Computed values

DFT-r2SCAN gives HoS2 in P4/nmm, tetragonal a volume of 19.4 Å³/atom.

DFT-r2SCAN gives the (31-1) surface of Nb5TcNi2B6 in Cm (no spin) a surface energy of 3.07 J/m2.

the bands' velocities (r²SCAN, with PBEsol's spin-orbit correction) gives CdInTe2 in R-3m (spin-orbit: if heavy) a plasma energy in r2SCAN, with any correction for spin-orbit coupling of 4.72 eV.

DFT-r2SCAN predicts that MnOsAl4 in P4/mmm, tetragonal has a net moment of 0.00 μB/atom.

r²SCAN+rVV10 predicts that Li2In4AlAs3Se4 in I-4m2, tetragonal has a net moment of 0.00 μB/atom.

r²SCAN+rVV10 gives NaBa2InTe3 in R3m, rhombohedral a net moment of 0.00 μB/atom.

DFT-r2SCAN gives IrPS in Pmn2_1, orthorhombic (temperature: 300) a lattice thermal conductivity in its best direction at 300 K by the Boltzmann equation in r2SCAN of 73.69 W/(m K), a mean lattice thermal conductivity with one isotope of each element at 300 K by the Boltzmann equation in r2SCAN of 56.30 W/(m K), a share of the heat-carrying phonons' scattering that is by four-phonon collisions at 300 K by the Boltzmann equation in r2SCAN of 2.0 %, a free path beyond which half of the heat is carried at 300 K by the Boltzmann equation in r2SCAN of 209.4 nm, a lattice thermal conductivity along a at 300 K by the Boltzmann equation in r2SCAN of 73.69 W/(m K) and a lattice thermal conductivity along b at 300 K by the Boltzmann equation in r2SCAN of 39.43 W/(m K).

HSE06+D3 gives chalcopyrite MgSnAs2 in I-42d, tetragonal a calculated least direct gap of 1.47 eV, a density of 4.60 g/cm³ and an energy above competing phases of 19 meV/atom.

LDA against the same mixture relaxed again predicts that BeGa2GeN4 in P-42m, tetragonal (compare: mixture) has an energy in LDA above the mixture of its competing phases of 31 meV per atom.

phonons alone in r²SCAN, at 300 K predicts that NbW3C3N in Pmm2, orthorhombic has a mean free path of electrons at 300 K of 24.1 nm.

r²SCAN+U gives Cu6TiGeTa6O22 in R-3, rhombohedral a bulk modulus of 219 GPa.

DFT-r2SCAN gives the (104) face of SrNiCuP2 in I-4m2, tetragonal (non-spin-polarized) a surface energy of 0.77 J/m2.